Computed values

r2SCAN gives ramsdellite titanium dioxide (Pnma) a rms displacement at 298 K (Ti, a) of 0.078 Å, a rms displacement at 298 K (Ti, b) of 0.067 Å, a rms displacement at 298 K (Ti, c) of 0.084 Å, a rms displacement at 298 K (O, a) of 0.077 Å, a rms displacement at 298 K (O, b) of 0.068 Å and a rms displacement at 298 K (O, c) of 0.082 Å.

r2SCAN+U predicts that tetragonal PbMn(SO$_{4}$)$_{2}$ (P4$_{3}$2$_{1}$2) has a rms displacement at 298 K (Pb, c) of 0.110 Å, a rms displacement at 298 K (Pb, perpendicular to c) of 0.115 Å, a rms displacement at 298 K (Mn, c) of 0.095 Å, a rms displacement at 298 K (Mn, perpendicular to c) of 0.101 Å, a rms displacement at 298 K (S, c) of 0.092 Å and a rms displacement at 298 K (S, perpendicular to c) of 0.091 Å.

r2SCAN+rVV10 gives rhombohedral CaBi$_{2}$Te$_{4}$ (R$\bar{3}$m) a rms displacement at 298 K (Ca, c) of 0.116 Å, a rms displacement at 298 K (Ca, perpendicular to c) of 0.107 Å, a rms displacement at 298 K (Bi, c) of 0.130 Å, a rms displacement at 298 K (Bi, perpendicular to c) of 0.111 Å, a rms displacement at 298 K (Te, c) of 0.114 Å and a rms displacement at 298 K (Te, perpendicular to c) of 0.104 Å.

r2SCAN+rVV10 predicts that monoclinic Nb$_{2}$PtSe$_{2}$S$_{4}$ (C2/m) has a rms displacement at 298 K (Pt, a) of 0.098 Å, a rms displacement at 298 K (Pt, b) of 0.102 Å, a rms displacement at 298 K (Pt, c) of 0.086 Å, a rms displacement at 298 K (Nb, a) of 0.094 Å, a rms displacement at 298 K (Nb, b) of 0.073 Å and a rms displacement at 298 K (Nb, c) of 0.081 Å.